{"compound": "amorphous HfO2 with 6.7 OH per nm²", "system": "reaction O-H* + HfCpCl3 → O-HfCl3* + CpH (HfCpCl3 = trichloro(cyclopentadienyl)hafnium) at a full inhibitor layer of acetylacetone (enol) (bound by Hacac + OH* → C5H7O2* + H2O; 3.3 per nm²), less one molecule per cell,, 1.19 nm² cell", "method": "HSE06-D3(BJ)//r2SCAN+rVV10", "remark": "not checked against measurements; one patch of a glass that a learned potential made", "energy of the transition state with respect to the separated reactants [eV]": 0.86, "ETS − EIS, with the adsorbed state as initial state (IS) [eV]": 1.51, "ΔETS, inhibited minus uninhibited surface, each at its best site [eV]": 2.17, "reaction energy from the separated reactants to the adsorbed products [eV]": 0.07, "reaction energy between isolated reactants and isolated products [eV]": -1.60}
{"compound": "bare TiN(100)", "system": "reaction [C6H13BO2]* + Ru(tmm)(CO)3 → [C6H13BO2]Ru(tmm)(CO)2* + CO (Ru(tmm)(CO)3 = tricarbonyl(trimethylenemethane)ruthenium) at a full inhibitor layer of pinacolborane (bound by HBpin → HBpin*; 2.2 per nm²), 1.78 nm² cell, gas at 10 Pa", "method": "transition-state theory on optB88-vdW//r2SCAN+rVV10", "remark": "not checked against measurements; a structure isn't fully relaxed; from a constrained structure, not a true saddle; other bonds change too; with estimated vibrations", "log10 of the rate constant from the adsorbed state in s⁻¹ at 250 °C": -24.8}
{"compound": "clean copper (111) surface", "system": "bis(cyclopentadienyl)dimethylhafnium adsorbed on a full inhibitor layer of 3-hexyne (bound by hexyne → C6H9* + ½ H2; 2.7 per nm²), less one molecule per cell,, 1.48 nm² supercell", "method": "r2SCAN+rVV10", "shortest distance from the molecule's H to the surface's Cu [angstrom]": 2.87, "precursor Hf height relative to the top of the undisturbed layer (highest heavy atom) [angstrom]": 2.1, "sum of the Bader net atomic charges over the adsorbed molecule [e]": -0.03}
{"compound": "clean ruthenium (0001) surface", "system": "tris(acetylacetonato)ruthenium adsorbed on a full inhibitor layer of aniline (bound by aniline → C6H6N* + ½ H2; 1.9 per nm²), 1.57 nm² supercell", "method": "transition-state theory on optB88-vdW//r2SCAN+rVV10", "remark": "not checked against measurements; it binds more strongly between the inhibitors; rates may be too high at low temperature; with estimated vibrations", "Arrhenius activation energy of molecular desorption at 250 °C [eV]": 1.15, "log10 k_des (k_des in s⁻¹) for desorption of the intact molecule at 150 °C": 5.8, "log10 k_des (k_des in s⁻¹) for desorption of the intact molecule at 250 °C": 8.5, "log10 k_des (k_des in s⁻¹) for desorption of the intact molecule at 350 °C": 10.3}